Calculated properties

Compound, Space group, System, Theory, Remark, Result
SnSi2Ge3, #4, "neutral germanium vacancy (next to 3 Si and 1 Sn), 24-atom host supercell, chemical potentials taken from the elemental phases", HSE06, doubtful: it includes the strain energy of another functional's geometry, defect formation enthalpy ΔHf 2.4 eV
KICl2 (potassium iododichloride), #194, "(11-20)-oriented surface, 10.0 Å slab", LDA, -, theoretical electronic band gap 1.8 eV
Ir4La2SbAs3, #115, -, r2SCAN, -, DOS within ~0.4 eV of EF 0.487 states/eV per atom
In3AlN3P, P3m1, "(11-20) surface, 7.1 Å film", HSE06, -, theoretical direct band gap 1.250 eV
Pt2Sc2Ba, #139, "neutral antisite scandium on the platinum sublattice, 25-atom host supercell, chemical potentials taken from the elemental phases", r2SCAN, -, defect formation enthalpy ΔHf 4.2 eV
AgAsO3 (110) surface, #12, 8.2 Å slab, TASK, -, conduction band minimum below the vacuum level 3.2 eV
Sc5Sb4S, Immm, -, r2SCAN, -, atomic volume 24 Å³/atom
Ni4IrCa2Sb3, #21, "substitutional copper impurity at the nickel site (site 3 of 3), 1/12 substitution", vdW-DF-cx, doubtful: it includes the strain energy of another functional's geometry, substitutional energy 0.3 eV